According to PBEsol, Ti4GaSn (space group P-6m2) has a C33 of 240.4 GPa, a C44 of 61.89 GPa, a VRH Poisson's ratio of 0.279, a polycrystalline longitudinal sound velocity of 5.853 km s⁻¹, a transverse wave speed c_T in a polycrystalline solid of 3.243 km s⁻¹ and an elastic Debye temperature θ_D of 420.8 K.
According to r2SCAN, MgZr2N (space group R-3m) has a length of lattice vector a of 3.290 Å, a c of 23.09 Å, a mass per unit volume of 5.080 g/cm3 and an average nearest-neighbor distance of 2.505 Å.
At the LAK level, Mg5Cu (space group P-62m) shows an atomic volume of 19.8 Å^3/atom.
According to r2SCAN+rVV10, MgTe (space group R-3m) (-1% axial strain in the [11-20] direction) has an energy difference ΔE with respect to the unstrained lattice of 0.372 meV per atom and a longitudinal stress in uniaxial tension (+) or compression (−) of -0.360 GPa.
According to HSE06, AlAs (uniaxial ε_[110] = +3%, ε_⊥ = 0) has a calculated minimum direct energy gap of 2.511 eV. In experiments on unstrained AlAs (F-43m), the smallest direct gap is 3.13 eV (Gamma-Gamma).
According to r2SCAN, cubic Mn2RuSn (space group F-43m) (biaxial ε_∥ = -0.5%, (111) plane) has a density of states within about 0.2 eV of the Fermi energy of 0.305 states/eV per atom, an average v_F of 5.061 10⁵ m/s, a near-E_F spin polarization of 74.04 %, a maximum atom-resolved spin moment of 3.995 μB, an energy difference ΔE with respect to the unstrained lattice of 0.784 meV per atom and a mean biaxial stress (tension positive) of -1.653 GPa.
According to PBEsol, Na2BaS2 (space group I4/mmm) has a bulk modulus K of 39 GPa.
According to PBEsol, Pt5Ga (space group P-62m) has a bulk modulus K of 256 GPa.